First-principles data

[r2SCAN] Ni6Pt5Cu (Immm): density = 15 g/cc
[r2SCAN+rVV10] cesium platinum phosphide Cs3PtP2 (C2/c) (remark: elastically unstable): density = 5.36 g/cc
[r2SCAN] Fe-Cu-Al compound Fe3CuAl4 (P4/mmm): density = 5.67 g/cc
[r2SCAN+rVV10] rubidium calcium uranium sulfide Rb2CaUS4 (P2/m): density = 4.31 g/cc
[r2SCAN] YMg2Zn2 (I4/mmm) (remark: elastically unstable): density = 4.26 g/cc
[r2SCAN] RhAsO4 (I41md): density = 6.70 g/cc
[r2SCAN+U] silver chromium molybdenum oxide AgCrMo2O8 (P-3m1): density = 4.54 g/cc
[r2SCAN] lanthanum iridium platinum germanide La2IrPt3Ge4 (P-4m2): density = 11.6 g/cc
[r2SCAN] malayaite (CaSnSiO5): density = 4.52 g/cc [experiment: density = 4.3 g/cm³ (malayaite)]
[r2SCAN] CrMnRuSb (F-43m): density = 8.94 g/cc
[r2SCAN+U] W18O49 (P2/m): density = 7.66 g/cc [experiment: density = 7.78 g/cm³ (monoclinic, X-ray density)]
[r2SCAN] Sr-Cu-In compound SrCu5In2 (Immm): density = 7.16 g/cc
[r2SCAN+rVV10] Ca-La-Ni compound CaLaNi (Immm): density = 4.56 g/cc
[r2SCAN] Ta-Fe-Pd compound TaFePd6 (P4/mmm): density = 12.3 g/cc
[r2SCAN] lead oxide Pb2O3 (Pmn21): density = 10.5 g/cc [experiment: Pb2O3 (monoclinic, P21/c): density = 10.05 g/cm³]
[r2SCAN] Co-Ni-Pt compound Co2Ni3Pt3 (Pmmm): density = 14.4 g/cc
[r2SCAN] Y-Co-Ga compound Y2CoGa10 (I4/mmm): density = 6.57 g/cc
[r2SCAN] Ca2CuScO3Se (P4/nmm): density = 4.35 g/cc
[r2SCAN] Y-Mg-Rh-Pd compound YMgRhPd (F-43m) (remark: elastically unstable): density = 7.39 g/cc
[r2SCAN+U] lithium iron fluoride LiFeF6 (P42nm) (remark: elastically unstable): density = 3.20 g/cc
[r2SCAN] Ca4InGe (C2/c): density = 3.07 g/cc
[r2SCAN] BiOTeSe2 (P4/nmm): density = 7.36 g/cc